Simulation summary

crystal & symmetry & theory & wavelength (dip in reflectance) [nm] & reflectance (dip in reflectance) [%] \\
\hline
ordered YGa$_{1.5}$Al$_{0.5}$ & Fmmm, orthorhombic & r2SCAN & 520 & 42 \\
Ca3Ir2C & C2/c & r2SCAN & 470 & 37 \\
Sn$_{2}$Ni & P$\bar{1}$, triclinic & r2SCAN & 490 & 57 \\
HfCoCuIn & F-43m & r2SCAN & 390 & 39 \\
Pt$_{2}$RhSc$_{5}$ & Pbam, orthorhombic & r2SCAN & 440 & 39 \\
Al$_{3}$Sr & P6$_{3}$/mmc, hexagonal & r2SCAN & 440 & 63 \\
Cu$_{2}$SF & R$\bar{3}$m, rhombohedral & r2SCAN & 640 & 7 \\
BaTe$_{3}$ & Pmm2, orthorhombic & r2SCAN+rVV10 & 560 & 23 \\
TmCu2Si2 & I4/mmm & r2SCAN & 510 & 43 \\
Ag$_{2}$RhCa$_{4}$ & R$\bar{3}$m, rhombohedral & r2SCAN & 580 & 64 \\
HfTiRh2 & P4/mmm & r2SCAN & 510 & 45 \\
LaFeCo2 & R-3m & r2SCAN & 540 & 52 \\
PrRhGe & Pnma & r2SCAN & 630 & 43 \\
SnZn & P6$_{3}$/mmc, hexagonal & r2SCAN & 530 & 72 \\
AuCu$_{4}$Ca$_{2}$As$_{3}$ & P$\bar{4}$m2, tetragonal & r2SCAN & 500 & 37 \\
InMgY & P6$_{3}$/mmc, hexagonal & r2SCAN & 490 & 40 \\
RhCaSi & P2$_{1}$/c, monoclinic & r2SCAN & 520 & 45 \\
Y$_{2}$NS & P6$_{3}$/mmc, hexagonal & r2SCAN & 400 & 14 \\
Cu$_{3}$PdY$_{2}$ & Fmmm, orthorhombic & r2SCAN & 490 & 46 \\
Cu$_{2}$ScY & P4/mmm, tetragonal & r2SCAN & 410 & 32 \\
PtTe$_{2}$ & R$\bar{3}$m, rhombohedral & r2SCAN+rVV10 & 690 & 46 \\
HfZrPd2Cu2Ga2 & P-4m2 & r2SCAN & 390 & 38 \\
Ir$_{2}$RuLa$_{6}$Cl$_{3}$ & C2/m, monoclinic & r2SCAN+rVV10 & 550 & 30 \\
Al$_{3}$Ir & Cmcm, orthorhombic & r2SCAN & 460 & 49 \\